Simulation summary

When one impact of a neutral 50 eV Ar atom on bare Si(111), with adatoms and rest atoms (2×2) (incident along the normal, on a line that passes 1.28 Å from Si 1.3 Å below the top and 1.35 Å from Si 1.8 Å below the top, slab at 0 K, depths below the host's highest atom, negative above it) is calculated with r2SCAN molecular dynamics (remark: one trajectory, not a mean), the projectile dNN (t = 0.8 fs) is 3.78 Å, the projectile dNN (t = 5 fs) is 3.17 Å, the projectile dNN (t = 9.2 fs) is 2.60 Å, the projectile dNN (t = 13.5 fs) is 2.07 Å, the projectile dNN (t = 17.9 fs) is 1.68 Å and the projectile dNN (t = 20.9 fs) is 1.60 Å.
When one impact of a neutral 25 eV H atom on rearranged form of amorphous Si3N4 with NH2 and NH (incident along the normal, aimed at a point 0.1 Å from the highest Si atom, on a line that passes 0.60 Å from H 0.7 Å above the top and 0.66 Å from N at the top, slab at 0 K, depths below the host's highest atom, negative above it) is calculated with r2SCAN molecular dynamics (remark: one trajectory, not a mean; a learned potential made the glass), the projectile dNN (t = 0.1 fs) is 2.82 Å, the projectile dNN (t = 1 fs) is 2.21 Å, the projectile dNN (t = 2 fs) is 1.62 Å, the projectile dNN (t = 2.9 fs) is 1.06 Å, the projectile dNN (t = 3.8 fs) is 0.68 Å and the projectile dNN (t = 4.8 fs) is 0.83 Å.
We ran r2SCAN molecular dynamics on one impact of a neutral 15 eV Ar atom on clean Si0.5Ge0.5(100) p(2x2) slab with tilted dimers (0° off-normal, 0 K slab, initial line of flight 0.80 Å from Ge in the top layer and 1.81 Å from Ge at z = 1.5 Å, depth z positive into the slab from the outermost host atom) (remark: one trajectory, not a mean) and found that its projectile dNN (t = 51.5 fs) is 2.56 Å, its projectile dNN (t = 64.9 fs) is 3.20 Å, its projectile dNN (t = 91.4 fs) is 2.63 Å, its projectile dNN (t = 123.9 fs) is 2.24 Å, its projectile dNN (t = 174.9 fs) is 3.18 Å and its projectile dNN (t = 204.9 fs) is 3.98 Å.
When one impact of a neutral 25 eV H atom on reconstructed amorphous SiO2 with F (normal incidence, impact parameters 0.56 Å to F (1.4 Å deep) and 0.92 Å to Si (2.3 Å deep), slab at 0 K, depth measured from the topmost host atom, positive inward) is calculated with r2SCAN molecular dynamics (remark: one trajectory, not a mean; a learned potential made the glass), the projectile dNN (t = 68.4 fs) is 3.11 Å.